underdense amorphous InGaZnO<sub>4</sub> of density 4.75 g/cm³, O atom (bonded to 2 In and 1 Ga; 3.79 Å from the defect) at an O vacancy holding two H (charge +2; as one H on metal and a hydroxyl; the missing O was bonded to 1 In and 3 Zn; nearest metals Zn at 1.9 Å, In at 1.9 Å, Zn at 2.0 Å, Zn at 3.1 Å and Zn at 3.2 Å)
functional: r²SCAN
remark: not checked against measurements; a learned potential made the glass; without the cell's charged background, about 0.2 eV higher per unit of positive charge; with the core hole its sign may differ
O 1s XPS binding energy shift (initial-state approximation) referenced to the mean of all O sites in the defect-free film: 0.37 eV
O 1s binding energy shift in the initial-state approximation, relative to the same atom without the defect: 0.18 eV